Simulation summary

r2SCAN gives a NiCuAl2(110) slab (Fm-3m) (6.2 Å thick film) (remark: doubtful) a density of states within about 0.2 eV of the Fermi level of 0.416 states/eV per atom. TM gives a Hf2IrSi2(100) slab (Immm) (5.6 Å thick film) a density of states within about 0.2 eV of the Fermi level of 0.639 states/eV per atom. rVV10 gives a 2D slab of HfTaS2Se2 (C2/m) (thickness of 4 layers) a density of states within about 0.2 eV of the Fermi level of 0.419 states/eV per atom. PBEsol predicts that Ti3Ni2 (P4/mmm) has a density of states within about 0.2 eV of the Fermi level of 1.236 states/eV per atom. PBEsol predicts that a RuPt8(110) slab (I4/mmm) (5.9 Å thick film) has a density of states within about 0.2 eV of the Fermi level of 1.634 states/eV per atom. r2SCAN predicts that a GaSb(100) slab (I-4m2) (8.2 Å thick film) has a density of states within about 0.2 eV of the Fermi level of 0.377 states/eV per atom. r2SCAN gives the (11-20) surface of Hf4InC2Sb (P-6m2) (6.7 Å film) a density of states within about 0.2 eV of the Fermi level of 0.497 states/eV per atom. HSE06 predicts that a film with its surfaces parallel to the (11-20) planes of TiTaZnC (thickness ≈ 9 Å, indices referred to the ordered cell) has a density of states within about 0.2 eV of the Fermi level of 0.378 states/eV per atom.